* EuZnSi (P63/mmc), (0001) surface, ending in ZnSi over Eu: r2SCAN meta-GGA electron work function 4.81 eV
* MgHgZn$_2$Se$_4$ (I-42m, #121), (110) facet, MgHgSe$_2$ termination above Zn$_2$Se$_2$ and, on the other side, Zn$_2$Se$_2$ termination above MgHgSe$_2$: r²SCAN+rVV10 mean surface energy γ 0.49 J m-2, mean direction-averaged surface stress (tensile positive) 0.4 N/m
* Ca$_2$SnBr$_6$ (P-31m, #162): r²SCAN+rVV10 theoretical E$_g$ (monolayer) 3.76 eV, theoretical minimum vertical band gap of the free-standing layer 3.80 eV, theoretical monolayer band gap with spin-orbit coupling 3.68 eV
* carborundum (SiC) (F-43m, #216), nitrogen–vacancy pair moving on the carbon sublattice, 3C, singly positive: r2SCAN meta-GGA 3D migration energy barrier E$_m$ 4.05 eV, maximum E$_{saddle}$ among steps that move the dopant 3.62 eV
* Ba$_6$Te$_3$SeS$_2$ (C2/m, #12), fluorine atom occupying a tellurium lattice site (FTe), site 4g at 0 0.34 0, in the growth that favours it most: r²SCAN+rVV10 with HSE06 band edges defect formation energy with E$_F$ halfway between the VBM and CBM 0.01 eV
* Sr$_7$GeN$_6$ (Pbcn, #60), hydrogen interstitial ($\mathrm{H_{i}}$), in equilibrium with the phases into which the crystal would decompose: r²SCAN with HSE06 band edges defect formation energy with E$_F$ halfway between the VBM and CBM -0.13 eV
* YPdGa$_2$ (Cmcm, #63), (110) facet, Y termination above Pd: r2SCAN meta-GGA surface relaxation Δz of the outer Y atoms (relative to the slab center, outward positive) -0.23 Å
* In$_3$GaO$_6$ (Ia-3, #206), nitrogen atom occupying an oxygen lattice site (NO): r²SCAN with HSE06 band edges ZPL for capture of a valence-band hole (initial charge state -1) 2.02 eV, reorganisation energy λ for hole capture by a centre of charge -1 0.77 eV, avg. phonon energy (h⁺ capture at q = -1) 47 meV, lower bound on the HR factor for hole capture at charge -1 16.3, classical energy barrier for hole capture by multiphonon emission at charge -1 0.50 eV, photoluminescence peak energy for radiative recombination of a valence-band hole with the defect in charge state -1 1.25 eV